RPBE ΔSCF on r²SCAN+rVV10 geometries gives a surface Cu atom (bonded to 9 Cu, and to C of the adsorbate; 0.1 Å above the adsorbate-free surface's top heavy atom; one of 3 alike) beside the adsorbed product of the step W(CO)6 → W(CO)5* + CO* on clean Cu(111) surface (θ = 1.14 nm⁻²) (remark: its lab check passed, but had no case like this; the product may have lower forms) a Cu 2p3/2 core-level binding energy relative to E_F (calibrated against one experimental peak) of 933.00 eV and a Cu 2p3/2 binding energy shift relative to the substrate peak of 0.19 eV.
HSE06 ΔSCF on r²SCAN+rVV10 geometries predicts that a surface Cu atom (bonded to O, and to C of the adsorbate; 0.5 Å below the adsorbate-free surface's top heavy atom) beside intact adsorbed Mo(CO)6 on clean Cu2O(111) slab (θ = 0.81 nm⁻²) (remark: its lab check passed, but had no case like this; another termination may be more stable; the surface is metastable, as it has a lower form; partly dissociated, with a bond stretched by over 18%; includes a rearrangement of the slab; its calibration, in a metal, may not carry over; a bond of the surface opens; less sure, as electrons probably drifted into a level that the hole pulls down; less sure for a transition metal in a compound) has an E_B(Cu 2p3/2) (adsorbate-free surface E_vac = 0, calibrated to one experimental line) of 938.46 eV.